{"compound": "tetragonal MgIr2Ga", "space_group": "#123", "system": "ε_biax = +1.5% in the (100) plane", "method": "DFT-r2SCAN", "remark": "without LO-TO splitting", "highest Γ-point phonon frequency [cm⁻¹]": 357}
{"compound": "In3AlTe6", "space_group": "Cm", "method": "DFT (LDA)", "V/N [Å³/atom]": 31}